Task: estimate the HSE06 result for ordered Mg0.75Hg0.25 in R32, #155 (r2SCAN-relaxed structure).
Answer: ⟨vF⟩ 8.04 ×10⁵ m/s

Q: What does r2SCAN with spin–orbit coupling give for CaF2-type platinum dialuminide (r2SCAN-relaxed structure)?
A: The ⟨vF⟩ is 10.4 ×10⁵ m/s.

Task: estimate the r2SCAN result for Ta5Ge3 in I4/mcm, #140 (r2SCAN-relaxed structure).
Answer: ⟨vF⟩ 3.46 ×10⁵ m/s

Task: estimate the r2SCAN with spin–orbit coupling result for SrNi2Sb2 in I4/mmm (r2SCAN structure).
Answer: ⟨vF⟩ 6.27 ×10⁵ m/s

Q: What does r2SCAN with spin–orbit coupling give for BaPd2As2 in P4/mmm (r2SCAN structure)?
A: The ⟨vF⟩ is 8.04 ×10⁵ m/s.

Q: What does r2SCAN with spin–orbit coupling give for Be17Ta2 in R-3m, #166 (r2SCAN-relaxed structure)?
A: The ⟨vF⟩ is 6.16 ×10⁵ m/s.

Task: estimate the r2SCAN with spin–orbit coupling result for NiZr5Sb3 in P6_3/mcm, #193 (r2SCAN-relaxed structure).
Answer: ⟨vF⟩ 3.56 ×10⁵ m/s

Q: What does HSE06 give for Au7K4Ge2 in R-3m, #166 (r2SCAN-relaxed structure)?
A: The ⟨vF⟩ is 6.24 ×10⁵ m/s.

Task: estimate the HSE06 result for rock salt yttrium antimonide (r2SCAN-relaxed structure) (remark: without dispersion, so weakly bound layers or chains may lie too far apart).
Answer: ⟨vF⟩ 7.44 ×10⁵ m/s

Q: What does r2SCAN give for InMo6S8 in R-3 (r2SCAN structure)?
A: The ⟨vF⟩ is 2.24 ×10⁵ m/s.

Q: What does LAK give for Pd3La7 in P6_3mc, #186 (r2SCAN-relaxed structure)?
A: The ⟨vF⟩ is 2.12 ×10⁵ m/s.

Q: What does HSE06 give for ZnBaGe in P6_3/mmc, #194 (r2SCAN-relaxed structure)?
A: The ⟨vF⟩ is 5.18 ×10⁵ m/s.

Task: estimate the r2SCAN result for PdNiAs in P-62m, #189 (r2SCAN-relaxed structure).
Answer: ⟨vF⟩ 4.17 ×10⁵ m/s

Q: What does PBEsol give for Th3P4-type La3Se4 (r2SCAN-relaxed structure) (remark: without dispersion, so weakly bound layers or chains may lie too far apart)?
A: The ⟨vF⟩ is 2.05 ×10⁵ m/s.

Q: What does r2SCAN give for Rh7B3 in P63mc (r2SCAN structure)?
A: The ⟨vF⟩ is 1.79 ×10⁵ m/s.

Task: estimate the r2SCAN result for Ni3Sb in Pmmn, #59 (at the r2SCAN equilibrium geometry, lattice constants ordered a < c < b).
Answer: ⟨vF⟩ 4.48 ×10⁵ m/s

Task: estimate the LAK result for AlAuLu in P-62m, #189 (r2SCAN-relaxed structure).
Answer: ⟨vF⟩ 5.75 ×10⁵ m/s

Q: What does r2SCAN with spin–orbit coupling give for Co3ZrB2 in P6/mmm, #191 (r2SCAN-relaxed structure) (remark: the lattice has imaginary phonons at 295 K in one or more functionals)?
A: The ⟨vF⟩ is 4.53 ×10⁵ m/s.

Task: estimate the r2SCAN with spin–orbit coupling result for CaCuBi in P63/mmc (r2SCAN structure) (remark: without dispersion, so weakly bound layers or chains may lie too far apart; its Fermi surface is small, so slight doping could change this greatly; it has a gap, or nearly one, in some functional, so may be no metal).
Answer: ⟨vF⟩ 4.58 ×10⁵ m/s

Task: estimate the r2SCAN result for AlAu2Hf3 in Fd-3m, #227 (r2SCAN-relaxed structure).
Answer: ⟨vF⟩ 2.46 ×10⁵ m/s

Q: What does PBEsol give for InPtY in P-62m, #189 (r2SCAN-relaxed structure)?
A: The ⟨vF⟩ is 4.56 ×10⁵ m/s.

Q: What does r2SCAN with spin–orbit coupling give for LiRhGa2 in Fm-3m (r2SCAN structure)?
A: The ⟨vF⟩ is 9.47 ×10⁵ m/s.

Q: What does HSE06 give for InRhLa in P-62m, #189 (r2SCAN-relaxed structure)?
A: The ⟨vF⟩ is 4.52 ×10⁵ m/s.

Task: estimate the HSE06 result for Na3AgIn2 in Fd-3m (r2SCAN structure).
Answer: ⟨vF⟩ 4.56 ×10⁵ m/s